Calculated properties

With HISS, we obtain for BaPtAu4 in Cmmm (at 1 GPa) (remark: without LO-TO splitting) a highest optical phonon frequency at Γ of 174 cm⁻¹.